Simulation summary

Sc3NiSi5 (#65) | r²SCAN | E_form: -0.73 eV/atom
MoCr3Si8 (#123) | r²SCAN | E_form: -0.29 eV/atom
K2MgCrF6 (#123) | HSE06 | E_form: -3.13 eV/atom
KNaNi2H6 (#194) | r²SCAN | E_form: -0.18 eV/atom
AgCd2GaTe4 (#121) | r²SCAN | E_form: -0.45 eV/atom
YFeBr (#164), no spin | r²SCAN+rVV10 | E_form: -0.86 eV/atom
PbB2O3F2 (#12) | r²SCAN+rVV10 | E_form: -2.56 eV/atom
LiMnTiBr6 (#149) | r²SCAN+U+rVV10 | E_form: -1.42 eV/atom